DFT results

TiTeHI (R3m, rhombohedral) | PBE0 | calculated band gap 2.24 eV
Fe3RuAl8 (Immm) | PBEsol (remark: doubtful: it relaxed to a cell whose proportions differ from the given one's by over 8%) | bulk modulus 162 GPa